Calculated properties

formula, space group, functional, result
tetragonal NbHfN2, "P4/mmm, tetragonal", PBE, volume 11.3 Å3/atom
cubic SnPd2Li, "Fm-3m, cubic", PBEsol, bulk modulus B 125 GPa